Calculated properties

At the vdW-DF-cx level, GeBi2Sb2I2 [R-3m, No. 166] (remark: doubtful: the gap is so narrow that the bands may be inverted) shows a conduction-band effective mass of 0.07 m0.
At the GLLB-SC level, Ge2STe [Cm, No. 8] (-1% biaxial strain parallel to (001)) shows a conduction-band effective mass of 0.24 m0.
At the PBEsol level, In2AlAs2P [P3m1, No. 156] (pressurized to 3 GPa) shows a conduction-band effective mass of 0.06 m0.
According to PBE, BaPbTi2O6 [Pmm2, No. 25] (remark: doubtful) has a conduction-band effective mass of 0.70 m0.
According to GLLB-SC, h-boron nitride (+3% [0001] uniaxial strain, lateral dimensions fixed) has a conduction-band effective mass of 0.73 m0.
According to r2SCAN, cubic indium germanate (+1% biaxial strain parallel to (110), zero out-of-plane strain) has a conduction-band effective mass of 0.21 m0.
At the PBE level, Sr2HfTiO6 [Amm2, No. 38] (-3% biaxial strain parallel to (001)) (remark: doubtful) shows a conduction-band effective mass of 2.53 m0.
At the PBE level, a sheet of GeBiSbTe4 (+4% uniaxial strain in its plane, at right angles to a shortest lattice vector) shows a conduction-band effective mass of 0.14 m0.
At the r2SCAN level, NaMnBi [P4/nmm, No. 129] (-1.5% biaxial strain parallel to (110)) (remark: doubtful: the result may have an error that comes from the set-up or the analysis) shows a conduction-band effective mass of 1.05 m0.
At the RPBE level, NaLiTa2O6 [P4/mmm, No. 123] (remark: doubtful) shows a conduction-band effective mass of 0.41 m0.
According to LDA, YGaAl2N4 [Cm, No. 8] has a conduction-band effective mass of 0.26 m0.
At the PBEsol level, InGaAlP3 [P3m1, No. 156] shows a conduction-band effective mass of 0.10 m0.
At the r2SCAN+rVV10 level, Pb2ZrTiO6 (PZT 50/50) [P4/mmm, No. 123] (pressurized to 5 GPa) shows a conduction-band effective mass of 0.78 m0.
According to r2SCAN+D3(BJ), TiSO5 [Pnma, No. 62] (+3% shear deformation between [100] and [001]) (remark: doubtful) has a conduction-band effective mass of 1.20 m0.
According to GLLB-SC, ScGe2SbSe5 [P3m1, No. 156] (remark: doubtful) has a conduction-band effective mass of 0.59 m0.
According to PBEsol, HfGeO4 [P321] (at 0.5 GPa) has a conduction-band effective mass of 0.66 m0.
According to GLLB-SC, wurtzite gallium phosphide [P63mc, No. 186] has a conduction-band effective mass of 0.19 m0. Experimentally, GaP (F-43m) has an electron mass of 0.25 m_e (n-type, cyclotron mass, B along [100], pulsed-field cyclotron resonance).
At the PBE+D3(BJ) level, WMo3S8 [P-6m2, No. 187] (+1.5% [11-20] uniaxial strain) (remark: doubtful) shows a conduction-band effective mass of 0.63 m0.
At the PBE level, Al5InGa2Sb2As6 [Pm, No. 6] shows a conduction-band effective mass of 0.07 m0.
According to LDA, InGa2Al2P5 [Cm, No. 8] (remark: doubtful) has a conduction-band effective mass of 0.35 m0.
At the PBEsol level, LaBiAl2O6 [Fm-3m, No. 225] shows a conduction-band effective mass of 0.24 m0.
According to LDA, TaNbO5 [Pmn21] (+1.5% biaxial strain in the (001) plane) has a conduction-band effective mass of 0.55 m0.
According to PW91, GeSi2O6 [C2, No. 5] (-1.6% [001] uniaxial strain) has a conduction-band effective mass of 0.57 m0.
According to LDA, PbTiBr6 [R3, No. 146] (remark: doubtful) has a conduction-band effective mass of 4.33 m0.